{"compound": "tetragonal YC₂", "system": "orientation-averaged, single crystal, diffuse surface scattering (p = 0)", "method": "r2SCAN with spin–orbit coupling + a Boltzmann size-effect model", "remark": "not checked against measurements; its bulk resistivity comes from a calculation that missed its lab check", "ρ_film (5 nm, 295 K) [μΩ·cm]": 25.7, "ρ_film (10 nm, 295 K) [μΩ·cm]": 20.3, "ρ_film (20 nm, 295 K) [μΩ·cm]": 17.5, "ρ_film (50 nm, 295 K) [μΩ·cm]": 16.0}
{"compound": "gas-phase reaction Ga(C₂H₅)₃ + CH₃OH → Ga(C₂H₅)₂(CH₃O) + C₂H₆", "method": "ωB97X-D3(BJ)", "R_Ga–C (reacting bond in reactant 1) [Å]": 1.98, "MBO of the reacting Ga–C bond in reactant 1": 1.01, "atomic charge of Ga in the first reactant from Hirshfeld population analysis [e]": 0.50, "bond distance d(H–O) (reactant 2, reacting bond) [Å]": 0.96, "H–O Mayer bond order in the second reactant (reacting bond)": 0.98}
{"compound": "free pair of neutral helium and rhenium atoms", "system": "classical trajectories on the repulsive branch of the lowest potential curve found, at the stated c.m. energy", "method": "scalar-relativistic Hartree-Fock", "remark": "not checked against measurements", "cross section for momentum transfer at an energy of 100 eV [Å²]": 1.76, "cross section for momentum transfer at an energy of 300 eV [Å²]": 0.915, "cross section for momentum transfer at an energy of 1000 eV [Å²]": 0.393, "cross section for momentum transfer at an energy of 3000 eV [Å²]": 0.157}
{"compound": "ScF₃ (100) facet at its site of sixfold coordination", "system": "reaction Sc* + 3 F* + 3 SiCl4(g) → Sc vacancy + ScCl3(g) + 3 SiFCl3(g) at a top Sc atom (originally bonded to 6 F), 1.62 nm² surface cell", "method": "ωB97M-V//r2SCAN+rVV10", "remark": "r2SCAN+rVV10 missed its lab check on which materials etch; includes a rearrangement of the surface; the vacancy's form may be peculiar to r2SCAN+rVV10", "ΔE_overall per atom removed [eV]": 3.44}
{"compound": "Si(001)-(2×1) surface terminated with hydrogen except at the reaction site", "system": "band of the scissor of SiH2 bonded to C and Ge (one mode per cell) at the reacting site after the step SiH3CH3(g) → SiH2CH3* + H* (at the two atoms of one dimer (bare Ge and bare Ge)), cell area 2.4 nm²", "method": "PBEsol", "remark": "not checked against measurements; the product may have lower forms; rough, from few k-points", "in-plane IR intensity per cell (x + y) [km/mol]": 65}
{"compound": "amorphous mixed oxide of indium, gallium and zinc in the atomic proportions 2:1:2", "system": "O atom (bonded to 1 In, 1 Ga and 2 Zn; 3.05 Å from the defect) at interstitial H (charge +1; as a hydroxyl; nearest metals Zn at 2.5 Å, Zn at 2.5 Å, Zn at 2.5 Å, In at 2.6 Å and In at 2.7 Å)", "method": "r2SCAN", "remark": "not checked against measurements; a learned potential made the glass; the structure isn't a minimum in HSE06; without the cell's charged background, about 0.2 eV higher per unit of positive charge; with the core hole its sign may differ", "initial-state O 1s core-level binding energy shift relative to the O average in the defect-free film [eV]": 0.50, "O 1s BE shift (initial state only, same atom, defective minus pristine) [eV]": 0.14}
{"compound": "freestanding 1T-ZrS₂ monolayer with one Ti adatom", "method": "rev-vdW-DF2", "remark": "not checked against measurements", "E_f (q = 0) vs. hcp Ti [eV]": 0.12}
{"compound": "gaseous COS", "system": "name: carbonyl sulfide", "method": "ωB97M-V//ωB97X-D3(BJ)", "remark": "the ion is at best metastable", "C(2p) character of the attached electron's orbital at the anion's equilibrium geometry [%]": 29, "S(3p) character of the attached electron's orbital at the anion's equilibrium geometry [%]": 26, "O(2p) character of the attached electron's orbital at the anion's equilibrium geometry [%]": 20, "C(2s) character of the attached electron's orbital at the anion's equilibrium geometry [%]": 13, "weight of the relaxed anion's excess-electron orbital outside the span of the occupied free-atom shells [%]": 12, "r_rms (added-electron orbital, anion at its optimized geometry) [Å]": 1.8}
{"compound": "Pca2_1 HfO₂:(Al,Ti) with 12.5% Al and 6.25% Ti on the cation sublattice and 3.12% charge-compensating V_O on the O sublattice", "system": "fully relaxed, one Hf₂₆Al₄Ti₂O₆₂ special quasirandom structure (SQS), single-domain, x_1 along the long axis and x_3 along P, with P referenced to fluorite", "method": "HSE06", "remark": "not checked against measurements; the polar phase is strongly distorted; uncertain, as one strain is very soft", "piezoelectric tensor component d33 [pm/V]": -5.6, "piezoelectric tensor component d31 [pm/V]": -10.7, "piezoelectric tensor component d32 [pm/V]": 1.0, "piezoelectric tensor component d15 [pm/V]": -24.5, "piezoelectric tensor component d24 [pm/V]": 12.6}
{"compound": "Rh4Pb5", "space_group": "Fmmm", "system": "r2SCAN structure, axes a < b < c", "method": "LAK + Boltzmann transport with a constant mean free path", "remark": "the same calculation in r2SCAN missed its lab check", "apparent carrier conc. n_Hall at 295 K (from magnitude of avg. R_H) [×10²² cm⁻³]": 2.08, "Hall mobility per nm of mean free path at 295 K [cm2/V·s]": 1.12}
{"compound": "monoclinic ZrO₂(-111), hydroxylated (4.5 bridging OH per nm²)", "system": "reaction O-H* + Ru(EtCp)2 → O-Ru(EtCp)* + EtCpH (Ru(EtCp)2 = bis(ethylcyclopentadienyl)ruthenium) at a full inhibitor layer of butylphosphonic acid (bound by BuPO3H2 + OH* → PC4H10O3* + H2O; 4.5 per nm²), in-plane cell area 1.33 nm², pressure of the gas 10 Pa", "method": "transition-state theory on optB88-vdW//r2SCAN+rVV10", "remark": "not checked against measurements; from a constrained structure, not a true saddle; the reference layer relaxed to a lower form; with estimated vibrations", "log10 of the rate constant from the adsorbed state in s⁻¹ at 250 °C": -82.9}
{"compound": "amorphous In-Zn oxide (In:Zn = 1:2)", "system": "Zn atom (neighbours O at 1.85, 1.98 and 2.03 Å; H at 1.69 Å; nearest metal Zn at 2.83 Å; 1.69 Å from the defect) at an O vacancy holding two H (charge +2; as one H on metal and a hydroxyl; the missing O was bonded to 2 In and 2 Zn; nearest metals Zn at 2.0 Å, In at 2.1 Å, In at 2.6 Å, Zn at 3.0 Å and Zn at 3.0 Å)", "method": "LAK ΔSCF on r2SCAN geometries", "remark": "not checked against measurements; a learned potential made the glass; without the cell's charged background, about 0.2 eV higher per unit of positive charge", "zinc 2p core-level binding energy minus its mean value in the film without defects [eV]": 0.32}
{"compound": "pristine Mo(110)", "system": "tetraisopropoxohafnium adsorbed, in-plane cell area 1.54 nm², pressure of the gas 10 Pa", "method": "transition-state theory on optB88-vdW//r2SCAN+rVV10", "remark": "not checked against measurements", "log10 of the equilibrium fractional coverage by the intact molecule at 250 °C, ignoring reactions": 0.0}
{"compound": "hexagonal PbNiLu", "space_group": "P-62m", "system": "cell and coordinates from the r²SCAN meta-GGA", "method": "r2SCAN + Boltzmann transport with a constant mean free path", "remark": "not checked against measurements", "Δρ_⊥/ρ_0 (orbital, averaged over three axes, Bλ = 100 T·nm) [%]": 1.2, "Δρ_⊥/ρ_0 (orbital, averaged over three axes, Bλ = 1000 T·nm) [%]": 39, "longitudinal orbital magnetoresistance Δρ/ρ at Bℓ = 100 T nm, averaged over three axes [%]": 0.56, "longitudinal orbital magnetoresistance Δρ/ρ at Bℓ = 1000 T nm, averaged over three axes [%]": 15}
{"compound": "polar orthorhombic (Pca21) Hf0.5Zr0.5O2 with Ge on 6.25% of the cation sites and uncompensated vacancies on 1.56% of the O sites", "system": "stress-free, one quasi-random Hf15Zr15Ge2O63 cell", "method": "r2SCAN+rVV10", "remark": "not checked against measurements", "unit-cell parameter a [Å]": 5.267, "b-axis length [Å]": 5.024, "c-axis length [Å]": 5.067}
{"compound": "free-standing InSe monolayer with an In adatom", "method": "rev-vdW-DF2", "remark": "depends on the cell's size; such values missed their lab check", "(0/-1) level relative to the valence band maximum [eV]": 2.25, "(0/-1) level's depth below the conduction band minimum [eV]": -0.79, "(0/-1) charge transition level relative to the vacuum level [eV]": -3.91}